PbCd2SeTe2 [P3m1, No. 156], at 0.5 GPa by DFT-LDA (remark: doubtful: the result may owe much to the strain of another method's geometry) -> conduction-band effective mass 0.15 m0
PbHg2S3 [Cc], on the lattice of CdHg2S3 by r2SCAN meta-GGA -> median photon energy of the optical transitions 4.417 eV